Relaxed structures from a DFT study of C substituting for Si at the coincidence interface of Pnma NiSi(010) with Ta-terminated WC-type TaN(0001)

They can include metastable forms and reference structures, such as a clean host or a free molecule. Learned potentials proposed many of the starting structures, and made any amorphous part.

A periodic cell (CN57Ni72Si71Ta76), relaxed in r2SCAN with the first 58 atoms held:
277
Lattice="5.1101 5.5699 0 -15.3303 11.1397 0 -0.7997 1.3897 23.2833" pbc="T T T"
Ni -5.706 10.782 0.133
Si 3.203 4.311 0.188
Ni 1.537 6.147 0.25
Si -11.714 9.911 0.244
Ni -13.407 11.469 0.21
Si -9.02 13.521 0.212
Ni -1.057 0.913 0.331
Si 0.641 2.353 0.281
Si -1.726 4.547 0.31
Si -9.802 7.371 0.289
Si -7.123 8.72 0.261
Ni -8.191 11.133 0.304
Ni -10.764 12.067 0.304
Ni -5.947 6.6 0.428
Ni -0.877 6.773 0.406
Si -4.217 8.342 0.368
Si -1.801 9.191 0.352
Ni -3.2 11.145 0.428
Ni -3.438 6.082 0.469
Si 0.846 8.458 0.471
N -1.903 2.437 19.924
N 2.139 5.364 19.903
N 0.242 7.666 19.917
N -12.416 11.509 19.925
N -9.488 11.824 19.906
N -6.497 12.125 19.926
N -14.309 13.854 19.919
N -11.359 14.149 19.904
N -8.415 14.457 19.9
N -10.294 16.795 19.917
N -3.801 4.75 19.964
N -0.84 5.051 19.951
N -5.695 7.109 19.98
N -2.747 7.384 19.996
N -10.554 9.184 19.959
N -7.588 9.476 19.951
N -4.634 9.766 19.971
N -1.7 10.045 20.001
N -3.565 12.411 19.983
Ta 1.862 7.042 21.324
Ta -7.904 11.197 21.326
Ta -9.766 13.466 21.331
Ta -0.34 1.745 21.382
Ta 0.819 4.392 21.363
Ta -4.139 6.348 21.449
Ta -1.116 6.737 21.421
Ta -5.986 8.781 21.414
Ta -0.087 9.301 21.376
Ta -4.951 11.445 21.409
Ta -12.706 13.131 21.354
Ta -6.839 13.784 21.362
Ta -11.604 15.769 21.408
Ta -8.736 16.132 21.385
Ta -2.147 4.115 21.474
Ta -7.13 6.185 21.466
Ta -8.928 8.512 21.467
Ta -3.072 9.076 21.471
Ta -10.824 10.837 21.452
Ni -10.798 14.221 1.747
Si -7.112 12.456 1.801
Si -12.503 12.712 1.828
Si -9.95 16.371 1.75
Ni -0.78 3.15 1.943
Ni 1.776 3.719 1.892
Si 0.139 5.344 1.931
Si 2.615 7.221 1.948
Si -9.844 10.751 1.918
Ni -8.213 14.826 1.861
Ni -10.76 8.622 1.976
Ni -3.251 3.9 2.143
Si -4.978 5.384 2.103
Si -7.45 6.96 2.126
Ni -5.746 8.604 2.129
Si -2.356 7.156 2.158
Ni -0.653 8.703 2.223
Ni -8.217 9.205 2.198
Si -4.839 10.789 2.186
Ni -3.183 9.304 2.259
Ni -0.764 0.945 3.441
Si 3.483 4.324 3.44
Si 0.923 2.444 3.541
Ni -13.491 11.401 3.509
Ni -10.896 12.101 3.49
Si -9.204 13.602 3.503
Ni 1.792 5.873 3.612
Si -11.782 9.905 3.574
Ni -8.333 11.415 3.614
Si -1.598 4.412 3.703
Si -9.275 7.982 3.735
Ni -3.313 5.886 3.811
Ni -0.736 6.573 3.753
Si 0.951 8.087 3.782
Si -6.679 9.853 3.806
Ni -5.835 12.061 3.768
Ni -5.861 6.538 3.883
Si -4.202 8.06 3.864
Si -1.588 9.932 3.874
Ni -3.298 11.387 3.862
Si -12.53 12.698 5.142
Ni -10.864 14.216 5.132
Si -10.014 16.394 5.125
Ni -0.614 3.083 5.248
Ni 1.929 3.738 5.199
Si 2.822 7.141 5.233
Si -9.989 10.832 5.22
Ni -8.311 14.882 5.222
Si 0.27 5.272 5.333
Ni -10.883 8.636 5.322
Si -7.465 12.693 5.31
Ni -3.17 3.77 5.419
Ni -8.331 9.292 5.373
Si -4.879 5.266 5.516
Si -7.457 7.11 5.52
Si -2.315 7.146 5.46
Ni -0.624 8.655 5.499
Ni -3.207 9.298 5.532
Si -4.916 10.793 5.483
Ni -5.773 8.626 5.565
Ni -0.699 0.972 6.82
Ni -13.502 11.439 6.786
Si -9.323 13.625 6.846
Si 0.963 2.504 6.917
Ni 1.914 5.862 6.923
Ni -10.976 12.117 6.856
Si -11.804 15.423 6.872
Si -1.486 4.38 6.981
Ni -0.628 6.55 7.046
Si -9.358 8.006 7.032
Si -11.796 9.926 6.953
Ni -8.479 11.443 6.97
Ni -3.227 5.839 7.112
Si 1.051 8.06 7.111
Ni -5.933 12.094 7.07
Ni -5.846 6.513 7.209
Si -4.147 8.033 7.238
Si -6.822 9.91 7.158
Si -1.599 9.877 7.229
Ni -3.315 11.373 7.153
Ni -8.356 14.946 8.386
Si -10.018 16.43 8.422
Si -12.554 12.624 8.514
Ni -0.504 3.235 8.63
Ni 1.994 3.681 8.584
Si 2.99 7.067 8.595
Ni -8.439 9.222 8.649
Si -10.073 10.879 8.612
Si -7.617 12.806 8.632
Ni -10.851 14.196 8.57
Ni -3.018 3.754 8.692
Si 0.501 5.389 8.734
Si -2.19 7.03 8.736
Ni -10.95 8.645 8.69
Si -4.809 5.234 8.83
Si -7.534 7.12 8.829
Ni -5.833 8.635 8.801
Ni -0.499 8.602 8.813
Si -4.952 10.901 8.754
Ni -3.216 9.3 8.902
Ni -13.671 11.423 10.142
Ni -11.079 12.223 10.308
Ni 2.301 5.606 10.405
Ni -3.188 5.653 10.425
Ni -5.879 6.554 10.436
Si -9.324 14.678 10.412
Si 0.821 2.695 10.491
Si -1.098 4.689 10.524
Si -9.85 7.735 10.518
Ni -6.495 11.971 10.513
Si -12.013 14.604 10.493
Ni -1.759 2.455 10.638
Si 4.522 6.01 10.591
Ni 0.122 6.682 10.582
Si -4.233 7.96 10.592
Si -7.317 9.702 10.592
Si -1.504 10.024 10.619
Ni -3.243 11.576 10.596
Si -8.787 12.15 10.621
Si 1.155 8.776 10.662
Ni -9.677 9.965 10.684
Ni -2.027 7.869 10.776
Ni -5.052 9.985 10.752
C -12.323 11.331 11.414
Ta -12.723 13.179 12.63
Ta 0.71 4.421 12.653
Ta 1.795 6.995 12.699
Ta -13.776 10.526 12.705
Ta -9.736 13.493 12.705
Ta -6.715 13.757 12.683
Ta -11.663 15.842 12.741
Ta -0.351 1.772 12.789
Ta -2.311 4.081 12.762
Ta -7.029 6.116 12.792
Ta -4.104 6.424 12.773
Ta -1.195 6.636 12.775
Ta -8.831 8.506 12.766
Ta -5.962 8.749 12.769
Ta -3.07 9.155 12.759
Ta -0.131 9.329 12.775
Ta -10.805 10.861 12.755
Ta -7.824 11.138 12.774
Ta -4.897 11.47 12.771
N -1.95 2.414 14.194
N 1.024 2.731 14.177
N -3.86 4.762 14.233
N -0.886 5.037 14.206
N 2.088 5.361 14.165
N -8.637 6.828 14.237
N -5.69 7.107 14.246
N -2.771 7.415 14.214
N 0.184 7.669 14.196
N -10.508 9.172 14.188
N -7.537 9.466 14.233
N -4.644 9.772 14.223
N -1.696 10.049 14.247
N -12.424 11.502 14.183
N -9.434 11.82 14.204
N -6.478 12.14 14.196
N -11.364 14.153 14.157
N -8.372 14.445 14.176
N -10.274 16.797 14.193
Ta -0.33 1.741 15.618
Ta -2.224 4.075 15.636
Ta 0.744 4.374 15.595
Ta -1.151 6.713 15.64
Ta 1.812 7.011 15.609
Ta -8.924 8.494 15.645
Ta -0.074 9.351 15.649
Ta -10.81 10.835 15.622
Ta -7.847 11.137 15.632
Ta -12.703 13.177 15.587
Ta -9.737 13.473 15.599
Ta -6.773 13.777 15.605
Ta -11.627 15.811 15.604
Ta -8.667 16.108 15.607
Ta -7.054 6.141 15.672
Ta -4.103 6.426 15.659
Ta -5.973 8.783 15.659
Ta -3.028 9.068 15.659
Ta -4.892 11.427 15.651
N 2.093 5.353 17.044
N -12.426 11.517 17.047
N -14.307 13.863 17.046
N -11.353 14.153 17.038
N -8.39 14.452 17.045
N -1.939 2.425 17.061
N -3.828 4.762 17.094
N -0.867 5.056 17.073
N -5.704 7.114 17.11
N -2.754 7.404 17.103
N 0.205 7.695 17.076
N -10.541 9.178 17.069
N -7.582 9.469 17.087
N -4.625 9.758 17.101
N -1.676 10.043 17.11
N -9.466 11.813 17.055
N -6.503 12.116 17.069
N -3.548 12.403 17.102
N -10.275 16.788 17.051
Ta -0.327 1.745 18.495
Ta -2.207 4.083 18.532
Ta 0.753 4.378 18.496
Ta -1.137 6.715 18.53
Ta 1.83 7.016 18.489
Ta -8.934 8.496 18.54
Ta -5.977 8.779 18.544
Ta -0.061 9.353 18.532
Ta -10.822 10.834 18.514
Ta -7.86 11.132 18.5
Ta -4.9 11.425 18.535
Ta -12.703 13.177 18.483
Ta -9.748 13.475 18.477
Ta -6.784 13.776 18.504
Ta -11.626 15.815 18.491
Ta -8.667 16.111 18.494
Ta -7.055 6.138 18.562
Ta -4.095 6.423 18.555
Ta -3.02 9.064 18.561

A periodic cell (CN57Ni72Si71Ta76), relaxed in r2SCAN with the first 58 atoms held:
277
Lattice="5.1101 5.5699 0 -15.3303 11.1397 0 -0.7997 1.3897 23.2833" pbc="T T T"
Ni -5.706 10.782 0.133
Si 3.203 4.311 0.188
Ni 1.537 6.147 0.25
Si -11.714 9.911 0.244
Ni -13.407 11.469 0.21
Si -9.02 13.521 0.212
Ni -1.057 0.913 0.331
Si 0.641 2.353 0.281
Si -1.726 4.547 0.31
Si -9.802 7.371 0.289
Si -7.123 8.72 0.261
Ni -8.191 11.133 0.304
Ni -10.764 12.067 0.304
Ni -5.947 6.6 0.428
Ni -0.877 6.773 0.406
Si -4.217 8.342 0.368
Si -1.801 9.191 0.352
Ni -3.2 11.145 0.428
Ni -3.438 6.082 0.469
Si 0.846 8.458 0.471
N -1.903 2.437 19.924
N 2.139 5.364 19.903
N 0.242 7.666 19.917
N -12.416 11.509 19.925
N -9.488 11.824 19.906
N -6.497 12.125 19.926
N -14.309 13.854 19.919
N -11.359 14.149 19.904
N -8.415 14.457 19.9
N -10.294 16.795 19.917
N -3.801 4.75 19.964
N -0.84 5.051 19.951
N -5.695 7.109 19.98
N -2.747 7.384 19.996
N -10.554 9.184 19.959
N -7.588 9.476 19.951
N -4.634 9.766 19.971
N -1.7 10.045 20.001
N -3.565 12.411 19.983
Ta 1.862 7.042 21.324
Ta -7.904 11.197 21.326
Ta -9.766 13.466 21.331
Ta -0.34 1.745 21.382
Ta 0.819 4.392 21.363
Ta -4.139 6.348 21.449
Ta -1.116 6.737 21.421
Ta -5.986 8.781 21.414
Ta -0.087 9.301 21.376
Ta -4.951 11.445 21.409
Ta -12.706 13.131 21.354
Ta -6.839 13.784 21.362
Ta -11.604 15.769 21.408
Ta -8.736 16.132 21.385
Ta -2.147 4.115 21.474
Ta -7.13 6.185 21.466
Ta -8.928 8.512 21.467
Ta -3.072 9.076 21.471
Ta -10.824 10.837 21.452
Ni -10.801 14.22 1.744
Si -7.146 12.465 1.826
Si -12.505 12.713 1.826
Si -9.961 16.371 1.751
Ni 1.774 3.718 1.899
Si 0.134 5.345 1.936
Si -9.842 10.752 1.924
Ni -8.217 14.823 1.863
Ni -0.78 3.151 1.955
Si 2.618 7.224 1.951
Ni -10.764 8.619 1.976
Ni -3.253 3.904 2.147
Si -4.974 5.396 2.115
Si -7.453 6.958 2.133
Ni -5.751 8.612 2.132
Si -2.363 7.156 2.165
Ni -0.658 8.708 2.23
Ni -8.219 9.205 2.206
Si -4.843 10.798 2.193
Ni -3.19 9.308 2.264
Si 3.49 4.318 3.446
Ni -0.77 0.939 3.459
Si 0.915 2.436 3.544
Ni -13.495 11.395 3.497
Ni -10.904 12.096 3.494
Si -9.218 13.598 3.503
Ni 1.792 5.875 3.608
Si -11.785 9.898 3.575
Ni -8.348 11.41 3.645
Si -1.608 4.413 3.719
Si -9.288 7.99 3.746
Ni -3.32 5.892 3.834
Ni -0.739 6.576 3.758
Si 0.952 8.09 3.789
Si -6.687 9.851 3.822
Ni -5.845 12.064 3.778
Ni -5.869 6.549 3.895
Si -4.213 8.074 3.878
Si -1.597 9.947 3.876
Ni -3.308 11.399 3.883
Si -12.526 12.67 5.148
Si -10.01 16.386 5.132
Ni 1.94 3.731 5.175
Si -10.021 10.831 5.241
Ni -10.867 14.208 5.154
Ni -8.32 14.879 5.214
Ni -0.624 3.084 5.262
Si 0.286 5.272 5.335
Si 2.797 7.13 5.262
Ni -10.901 8.635 5.342
Si -7.483 12.704 5.323
Ni -3.186 3.77 5.441
Ni -8.352 9.295 5.396
Si -4.895 5.281 5.541
Si -7.456 7.117 5.547
Si -2.322 7.163 5.465
Ni -0.635 8.668 5.492
Ni -3.216 9.316 5.548
Si -4.933 10.81 5.511
Ni -5.783 8.637 5.593
Ni -0.701 0.958 6.798
Si 1.014 2.452 6.838
Ni -13.513 11.409 6.819
Ni -10.998 12.107 6.896
Si -9.339 13.675 6.893
Si -11.795 15.45 6.881
Si -1.501 4.401 6.985
Ni 1.895 5.856 6.981
Ni -0.646 6.551 7.04
Si -11.843 9.898 6.977
Ni -8.502 11.45 6.958
Ni -3.234 5.863 7.122
Si -9.39 8.013 7.063
Si 1.014 8.038 7.1
Ni -5.968 12.114 7.114
Si -6.855 9.914 7.179
Si -1.581 9.888 7.249
Ni -3.316 11.377 7.167
Ni -5.829 6.514 7.265
Si -4.137 8.044 7.258
Ni -0.472 3.097 8.419
Ni 1.983 3.658 8.519
Si -10.07 16.515 8.5
Ni -3.038 3.722 8.618
Si 2.965 7.122 8.634
Si -10.069 10.916 8.621
Si -12.596 12.605 8.582
Si -7.691 12.77 8.641
Ni -10.855 14.222 8.591
Ni -8.384 14.995 8.575
Si 0.378 5.266 8.714
Si -2.136 7.032 8.748
Ni -8.492 9.224 8.691
Si -7.558 7.128 8.835
Ni -5.849 8.645 8.808
Ni -11.075 8.674 8.818
Si -4.959 10.893 8.76
Si -4.702 5.28 8.944
Ni -0.485 8.642 8.851
Ni -3.205 9.307 8.908
Ni -13.808 11.548 10.282
Si 0.872 2.674 10.378
Ni 2.058 5.334 10.404
Ni -2.759 5.518 10.435
Ni -5.919 6.6 10.435
Ni -11.143 12.165 10.367
Si 4.133 6.209 10.53
Si -9.8 7.681 10.51
Si -12.112 10.013 10.532
Ni -6.523 11.987 10.517
Si -12.048 14.503 10.491
Si -9.556 14.81 10.536
Ni -0.03 6.557 10.573
Si -4.249 7.968 10.59
Si 1.25 8.652 10.616
Si -7.34 9.71 10.612
Si -1.47 10.039 10.619
Ni -3.247 11.523 10.574
Ni -1.448 3.013 10.671
Ni -9.754 9.953 10.703
Si -8.848 12.197 10.65
Ni -2.063 7.895 10.784
Ni -5.082 9.988 10.761
C -1.059 5.027 11.307
Ta 0.672 4.408 12.592
Ta -12.731 13.17 12.645
Ta -0.276 1.736 12.724
Ta 1.835 6.982 12.659
Ta -13.73 10.498 12.731
Ta -9.743 13.479 12.743
Ta -6.702 13.799 12.665
Ta -11.623 15.826 12.688
Ta -2.32 4.107 12.775
Ta -7.027 6.111 12.785
Ta -4.113 6.418 12.76
Ta -1.231 6.666 12.818
Ta -8.821 8.507 12.773
Ta -5.97 8.751 12.768
Ta -3.075 9.162 12.752
Ta -0.11 9.303 12.756
Ta -10.787 10.905 12.777
Ta -7.833 11.163 12.78
Ta -4.903 11.482 12.774
N 2.089 5.351 14.12
N -1.934 2.407 14.177
N 1.032 2.73 14.156
N -3.861 4.755 14.238
N -0.891 5.037 14.212
N -8.636 6.83 14.238
N -5.687 7.104 14.238
N -2.784 7.418 14.221
N 0.2 7.659 14.197
N -10.503 9.183 14.185
N -7.536 9.473 14.236
N -4.644 9.774 14.221
N -1.689 10.044 14.234
N -12.406 11.508 14.183
N -9.432 11.816 14.222
N -6.476 12.129 14.205
N -11.352 14.15 14.151
N -8.35 14.443 14.183
N -10.257 16.783 14.167
Ta -0.326 1.739 15.592
Ta -2.223 4.069 15.638
Ta 0.748 4.373 15.576
Ta -1.147 6.712 15.648
Ta 1.82 7.006 15.585
Ta -8.918 8.493 15.646
Ta -0.07 9.346 15.644
Ta -10.806 10.837 15.628
Ta -7.84 11.137 15.639
Ta -12.696 13.179 15.584
Ta -9.73 13.476 15.611
Ta -6.764 13.775 15.609
Ta -11.623 15.811 15.583
Ta -8.657 16.11 15.606
Ta -7.05 6.138 15.667
Ta -4.103 6.424 15.655
Ta -5.969 8.781 15.658
Ta -3.026 9.067 15.656
Ta -4.889 11.426 15.651
N 2.098 5.35 17.029
N -12.422 11.519 17.049
N -14.306 13.862 17.032
N -11.351 14.156 17.033
N -8.384 14.455 17.047
N -10.274 16.79 17.038
N -1.935 2.419 17.052
N -3.826 4.76 17.093
N -0.862 5.053 17.071
N -5.701 7.112 17.108
N -2.754 7.403 17.103
N 0.211 7.693 17.074
N -10.538 9.178 17.071
N -7.578 9.468 17.088
N -4.623 9.757 17.1
N -1.674 10.041 17.108
N -9.463 11.814 17.062
N -6.498 12.116 17.072
N -3.544 12.402 17.102
Ta -0.325 1.744 18.487
Ta -2.205 4.081 18.529
Ta 0.756 4.377 18.488
Ta -1.135 6.714 18.529
Ta 1.833 7.013 18.481
Ta -8.932 8.495 18.541
Ta -5.975 8.778 18.543
Ta -0.059 9.351 18.529
Ta -10.82 10.834 18.517
Ta -7.858 11.132 18.503
Ta -4.898 11.424 18.535
Ta -12.702 13.178 18.481
Ta -9.746 13.477 18.48
Ta -6.782 13.776 18.505
Ta -11.624 15.816 18.484
Ta -8.666 16.112 18.494
Ta -7.053 6.137 18.56
Ta -4.094 6.422 18.554
Ta -3.018 9.063 18.56

A periodic cell (CN57Ni72Si71Ta76), relaxed in r2SCAN with the first 58 atoms held:
277
Lattice="5.1101 5.5699 0 -15.3303 11.1397 0 -0.7997 1.3897 23.2833" pbc="T T T"
Ni -5.706 10.782 0.133
Si 3.203 4.311 0.188
Ni 1.537 6.147 0.25
Si -11.714 9.911 0.244
Ni -13.407 11.469 0.21
Si -9.02 13.521 0.212
Ni -1.057 0.913 0.331
Si 0.641 2.353 0.281
Si -1.726 4.547 0.31
Si -9.802 7.371 0.289
Si -7.123 8.72 0.261
Ni -8.191 11.133 0.304
Ni -10.764 12.067 0.304
Ni -5.947 6.6 0.428
Ni -0.877 6.773 0.406
Si -4.217 8.342 0.368
Si -1.801 9.191 0.352
Ni -3.2 11.145 0.428
Ni -3.438 6.082 0.469
Si 0.846 8.458 0.471
N -1.903 2.437 19.924
N 2.139 5.364 19.903
N 0.242 7.666 19.917
N -12.416 11.509 19.925
N -9.488 11.824 19.906
N -6.497 12.125 19.926
N -14.309 13.854 19.919
N -11.359 14.149 19.904
N -8.415 14.457 19.9
N -10.294 16.795 19.917
N -3.801 4.75 19.964
N -0.84 5.051 19.951
N -5.695 7.109 19.98
N -2.747 7.384 19.996
N -10.554 9.184 19.959
N -7.588 9.476 19.951
N -4.634 9.766 19.971
N -1.7 10.045 20.001
N -3.565 12.411 19.983
Ta 1.862 7.042 21.324
Ta -7.904 11.197 21.326
Ta -9.766 13.466 21.331
Ta -0.34 1.745 21.382
Ta 0.819 4.392 21.363
Ta -4.139 6.348 21.449
Ta -1.116 6.737 21.421
Ta -5.986 8.781 21.414
Ta -0.087 9.301 21.376
Ta -4.951 11.445 21.409
Ta -12.706 13.131 21.354
Ta -6.839 13.784 21.362
Ta -11.604 15.769 21.408
Ta -8.736 16.132 21.385
Ta -2.147 4.115 21.474
Ta -7.13 6.185 21.466
Ta -8.928 8.512 21.467
Ta -3.072 9.076 21.471
Ta -10.824 10.837 21.452
Si -7.171 12.48 1.834
Si -12.505 12.712 1.833
Ni -10.808 14.227 1.752
Si -9.961 16.375 1.758
Ni -0.779 3.151 1.95
Ni 1.781 3.716 1.902
Si 0.142 5.344 1.932
Si -9.856 10.766 1.936
Ni -8.226 14.825 1.871
Si 2.617 7.221 1.952
Ni -10.776 8.627 1.978
Ni -3.258 3.905 2.143
Si -4.987 5.393 2.108
Si -7.465 6.97 2.125
Ni -5.763 8.625 2.13
Si -2.368 7.172 2.152
Ni -0.664 8.713 2.226
Ni -8.235 9.214 2.2
Si -4.859 10.81 2.194
Ni -3.202 9.319 2.257
Ni -0.766 0.945 3.46
Si 3.483 4.316 3.473
Ni -13.5 11.411 3.513
Ni -10.92 12.109 3.521
Si -9.242 13.623 3.528
Si 0.923 2.45 3.559
Ni 1.789 5.876 3.617
Si -11.797 9.908 3.588
Si -1.608 4.428 3.696
Ni -0.748 6.585 3.745
Si -9.308 8.009 3.749
Ni -8.368 11.429 3.656
Ni -3.33 5.902 3.803
Si 0.943 8.09 3.776
Si -6.711 9.87 3.813
Ni -5.865 12.083 3.778
Ni -5.885 6.559 3.881
Si -4.225 8.079 3.862
Si -1.613 9.955 3.866
Ni -3.325 11.41 3.869
Ni -0.631 3.095 5.24
Ni 1.916 3.745 5.228
Si 2.804 7.154 5.239
Si -12.549 12.685 5.198
Ni -10.881 14.224 5.2
Ni -8.332 14.904 5.242
Si -10.011 16.417 5.162
Si 0.259 5.287 5.33
Si -10.043 10.851 5.266
Si -7.496 12.722 5.333
Ni -3.191 3.788 5.403
Si -2.34 7.17 5.445
Ni -10.921 8.659 5.36
Ni -8.371 9.314 5.396
Si -4.903 5.282 5.505
Si -7.491 7.135 5.524
Ni -0.647 8.675 5.481
Ni -3.237 9.322 5.531
Si -4.952 10.816 5.494
Ni -5.804 8.646 5.568
Ni -0.722 0.991 6.829
Si 0.919 2.531 6.927
Ni 1.892 5.893 6.931
Ni -13.535 11.475 6.908
Ni -11.012 12.124 6.936
Si -9.341 13.682 6.926
Si -11.818 15.457 6.912
Si -1.511 4.405 6.959
Ni -0.663 6.577 7.027
Si -11.876 9.932 7.008
Ni -8.503 11.457 6.968
Ni -3.256 5.861 7.094
Si -9.4 8.03 7.063
Si 1.02 8.083 7.092
Ni -5.966 12.118 7.105
Ni -5.872 6.531 7.197
Si -4.176 8.052 7.235
Si -6.86 9.913 7.173
Si -1.629 9.891 7.216
Ni -3.347 11.391 7.156
Ni 1.936 3.757 8.513
Si -10.081 16.453 8.479
Ni -0.546 3.285 8.624
Si 2.947 7.12 8.597
Si -10.064 10.923 8.627
Si -12.607 12.756 8.637
Si -7.659 12.777 8.632
Ni -10.856 14.229 8.577
Ni -8.391 14.98 8.629
Ni -3.05 3.786 8.673
Si 0.456 5.441 8.721
Si -2.224 7.045 8.727
Ni -8.493 9.222 8.701
Si -4.841 5.244 8.807
Si -7.55 7.118 8.835
Ni -5.865 8.647 8.811
Ni -0.532 8.616 8.801
Ni -11.068 8.689 8.827
Si -4.974 10.897 8.761
Ni -3.237 9.305 8.9
Ni -13.716 11.572 10.241
Si 0.905 2.733 10.422
Ni -3.243 5.66 10.423
Ni 2.179 5.694 10.378
Ni -5.891 6.547 10.431
Ni -11.051 12.252 10.382
Si -1.15 4.766 10.495
Si 4.371 6.063 10.532
Si -9.745 7.716 10.494
Si -12.08 10.041 10.523
Ni -6.446 11.99 10.505
Ni -1.734 2.546 10.637
Ni 0.052 6.735 10.572
Si -4.261 7.962 10.593
Si 1.165 8.773 10.65
Si -7.322 9.719 10.614
Si -1.49 10.005 10.618
Ni -3.226 11.528 10.588
Si -9.741 14.8 10.567
Ni -9.725 9.997 10.704
Si -8.731 12.186 10.652
Ni -2.072 7.863 10.783
Ni -5.058 9.982 10.764
C -11.317 14.017 11.29
Ta 0.733 4.395 12.622
Ta -12.673 13.146 12.636
Ta -11.612 15.775 12.637
Ta -0.315 1.744 12.742
Ta 1.822 6.983 12.675
Ta -13.724 10.492 12.706
Ta -6.683 13.775 12.666
Ta -2.285 4.078 12.757
Ta -7.018 6.107 12.792
Ta -4.095 6.426 12.775
Ta -1.18 6.638 12.78
Ta -8.807 8.498 12.777
Ta -5.956 8.746 12.774
Ta -3.066 9.154 12.758
Ta -0.112 9.32 12.764
Ta -10.791 10.852 12.798
Ta -7.815 11.144 12.796
Ta -4.887 11.474 12.777
Ta -9.726 13.444 12.752
N 2.109 5.34 14.123
N -10.262 16.77 14.146
N -1.928 2.4 14.171
N 1.042 2.72 14.151
N -3.845 4.756 14.226
N -0.873 5.031 14.201
N -8.626 6.823 14.243
N -5.679 7.102 14.247
N -2.76 7.411 14.217
N 0.202 7.66 14.188
N -10.494 9.17 14.194
N -7.526 9.465 14.245
N -4.634 9.769 14.226
N -1.684 10.043 14.244
N -12.403 11.502 14.19
N -9.424 11.796 14.231
N -6.462 12.12 14.213
N -11.344 14.135 14.163
N -8.343 14.436 14.174
Ta -0.317 1.728 15.592
Ta -2.211 4.066 15.627
Ta 0.756 4.366 15.571
Ta -1.138 6.706 15.637
Ta 1.829 7 15.588
Ta -0.061 9.344 15.643
Ta -10.803 10.829 15.633
Ta -7.834 11.129 15.645
Ta -12.694 13.17 15.584
Ta -9.725 13.467 15.613
Ta -6.76 13.768 15.611
Ta -11.617 15.804 15.573
Ta -8.654 16.103 15.597
Ta -7.042 6.135 15.672
Ta -4.091 6.419 15.658
Ta -8.912 8.486 15.651
Ta -5.961 8.776 15.663
Ta -3.016 9.062 15.659
Ta -4.882 11.421 15.655
N -1.929 2.417 17.049
N 2.103 5.346 17.027
N -12.421 11.513 17.049
N -14.302 13.858 17.033
N -11.349 14.153 17.031
N -8.381 14.451 17.047
N -10.27 16.783 17.035
N -3.818 4.755 17.09
N -0.857 5.049 17.066
N -5.695 7.108 17.111
N -2.745 7.399 17.102
N 0.216 7.689 17.069
N -10.534 9.173 17.074
N -7.573 9.463 17.092
N -4.616 9.753 17.104
N -1.667 10.037 17.11
N -9.46 11.807 17.066
N -6.494 12.111 17.075
N -3.538 12.398 17.106
Ta -0.322 1.742 18.486
Ta -2.201 4.079 18.527
Ta 0.758 4.375 18.487
Ta -1.131 6.712 18.527
Ta 1.836 7.012 18.48
Ta -8.93 8.493 18.543
Ta -5.972 8.776 18.545
Ta -0.054 9.349 18.529
Ta -10.819 10.832 18.519
Ta -7.856 11.129 18.505
Ta -4.896 11.422 18.537
Ta -12.7 13.176 18.48
Ta -9.745 13.475 18.48
Ta -6.78 13.774 18.506
Ta -11.622 15.814 18.482
Ta -8.665 16.11 18.492
Ta -7.05 6.135 18.562
Ta -4.09 6.419 18.554
Ta -3.015 9.061 18.561
